3C-carborundum [F-43m, no. 216], Zn at the Si position, neutral defect with 2 unpaired electrons, concentration 1 × 10²⁰ cm⁻³ | HSE06 (partly with r2SCAN force constants) + T-matrix and Boltzmann transport (remark: the same calculation in r2SCAN missed its lab check; leaves out scattering by the defect's spin or reorientation; may not be converged in the phonon mesh; rough, as its spin state depends on the k-points) | reduction in lattice thermal conductivity at 300 K 64 % | 300 K thermal resistivity rise due to defects 3.3 m K/kW